Calculated properties

- delafossite CuScO2 in R-3m: SCAN (remark: doubtful) hole mass (harmonic mean over directions) 0.982 m_e
- tetragonal Hf2O6PbSr in No. 107: GGA-PBE (remark: doubtful) hole mass (harmonic mean over directions) 1.562 m_e
- Hf8O13 in R-3, +0.8% biaxial strain in the (10-10) plane: GGA-PBE (remark: doubtful) hole mass (harmonic mean over directions) 0.732 m_e
- orthorhombic GeO4Si in No. 69, at 8 GPa: LDA (remark: doubtful) hole mass (harmonic mean over directions) 1.660 m_e
- cubic AlCl6Cs2Na in No. 225, -2% biaxial strain in the (001) plane: PBE+D3(BJ) (remark: doubtful) hole mass (harmonic mean over directions) 1.558 m_e
- LiGaMo2O8 in P-1, -1.2% biaxial strain in the (010) plane: r2SCAN+SOC hole mass (harmonic mean over directions) 5.494 m_e
- demicheleite-(Br) (BiSBr) in Pnma: PBE+D3(BJ) hole mass (harmonic mean over directions) 0.905 m_e
- PbBi2TiO6 in R3: GGA-PBEsol hole mass (harmonic mean over directions) 1.063 m_e, shear modulus (Hill average) 17.57 GPa, Young's modulus (Hill average) 49.33 GPa, elastic constant C11 160.7 GPa, elastic constant C12 136.0 GPa
- Ga2AlAs3 in P3m1, on the lattice of Ga2AlP3: GGA-PBEsol hole mass (harmonic mean over directions) 0.177 m_e
- Al2GaInSe6, two-dimensional structure, +1.2% biaxial strain in its plane: GGA-PBE hole mass (harmonic mean over directions) 0.536 m_e, energy relative to the unstrained cell 2.188 meV/atom, mean in-plane stress, positive in tension 1.098 N/m
- trigonal Ga2H8Mg in No. 164: GGA-PBEsol hole mass (harmonic mean over directions) 1.234 m_e
- Al5P4As in Imm2: WC hole mass (harmonic mean over directions) 0.436 m_e
- pyrargyrite (Ag3S3Sb): PW91 hole mass (harmonic mean over directions) 0.439 m_e
- In2GeSiO7 in Cm: GGA-PBE (remark: doubtful) hole mass (harmonic mean over directions) 1.734 m_e
- Li2GaAlO4 in C2/m, +2% biaxial strain in the (001) plane, other dimensions held: PBE+D3 (remark: doubtful) hole mass (harmonic mean over directions) 1.205 m_e
- Al3As2Sb in P3m1: PBE+D3 hole mass (harmonic mean over directions) 0.228 m_e